Simulation summary

Task: estimate the HSE06+SOC result for hole-type charge carriers in Sb4Se3S3 (#11).
Answer: highest power factor over relaxation time (300 K) 6.5 ×10¹⁰ W/(m K² s), highest power factor over relaxation time (600 K) 15 ×10¹⁰ W/(m K² s) and highest power factor over relaxation time (900 K) 26 ×10¹⁰ W/(m K² s)

Task: estimate the HSE06+SOC result for electrons as charge carriers in SrMo2O12As2 (#14).
Answer: highest power factor over relaxation time (300 K) 11 ×10¹⁰ W/(m K² s), highest power factor over relaxation time (600 K) 24 ×10¹⁰ W/(m K² s) and highest power factor over relaxation time (900 K) 33 ×10¹⁰ W/(m K² s)